DFT results

LiLaHfTiO6 (space group F-43m), at 10 GPa by GGA-PBE (remark: doubtful) → electron effective mass 0.62 mₑ